N on O's site near the interface of amorphous SiO$_{2}$ on amorphous InGaZnO$_{4}$ (model 2), 1.8 Å deep in a-SiO$_{2}$, measured from interface 1; HSE (remark: one site in one model; one charge is only metastable; includes a wider rearrangement of the stack; this method missed its lab check); ε(+3/+2) − E$_{VBM}$, a-InGaZnO$_{4}$: -0.44 eV
an O vacancy with 2 N in place of 2 O beside it near the interface of amorphous Al2O3 on amorphous InGaZnO4, 2.4 Å into the amorphous InGaZnO4 from interface 1; HISS (remark: one site in one model; one charge is only metastable; the glass itself may hold the carrier; a nearby site is lower; a lower state of another sort isn't counted; the defect moves or rebonds away from this site; includes a wider rearrangement of the stack; the same calculation in HSE06 missed its lab check); ε(+2/+1) − E$_{VBM}$, a-InGaZnO$_{4}$: 4.08 eV